Simulation summary

Q: What does binary-encounter-Bethe (BEB) theory on G0W0 levels//ωB97X-D3(BJ) give for gaseous Cu(NH3) (name: amminecopper) (remark: not checked against measurements)?
A: The total electron-impact ionization cross section at 50 eV is 8.38 Å², the total electron-impact ionization cross section at 70 eV is 8.76 Å², the total electron-impact ionization cross section at 100 eV is 8.70 Å², the total electron-impact ionization cross section at 200 eV is 7.55 Å², the total electron-impact ionization cross section at 500 eV is 5.06 Å² and the total electron-impact ionization cross section at 1000 eV is 3.30 Å².

Task: estimate the G0W0@ωB97X-D3(BJ)//ωB97X-D3(BJ) result for gaseous Ru(MeCp) (name: (methylcyclopentadienyl)ruthenium) (remark: not checked against measurements).
Answer: binding energy of occupied level 7, counted from the highest, with levels of like energy grouped 9.3 eV, binding energy of occupied level 8, counted from the highest, with levels of like energy grouped 9.7 eV, binding energy of occupied level 9, counted from the highest, with levels of like energy grouped 12.2 eV, binding energy of occupied level 10, counted from the highest, with levels of like energy grouped 12.2 eV, binding energy of occupied level 11, counted from the highest, with levels of like energy grouped 12.5 eV and binding energy of occupied level 12, counted from the highest, with levels of like energy grouped 13.3 eV